According to rev-vdW-DF2, CH3C(CH2)N adsorbed on the Mo (321) facet has a smallest bond length between C of the adsorbate and Mo of the surface of 2.31 Å, a smallest bond length between H of the adsorbate and Mo of the surface of 2.07 Å, a smallest bond length between N of the adsorbate and Mo of the surface of 2.09 Å, a longest C-H bond length in the adsorbate of 1.14 Å, a longest carbon-carbon bond length in the adsorbate of 1.51 Å and an internal C-N bond length of the adsorbate of 1.39 Å.